{"compound": "MoW2Si6", "space_group": "C2/m, monoclinic", "system": "(100)-oriented surface, 15.7 Å thick layer", "method": "PBE", "surface energy σ [J m-2]": 2.4}
{"compound": "PbYPS", "space_group": "P4/mmm, tetragonal", "system": "(110)-oriented surface, 8.6 Å thick layer", "method": "PET-OMAD-S (machine-learned potential)", "surface energy σ [J m-2]": 0.5}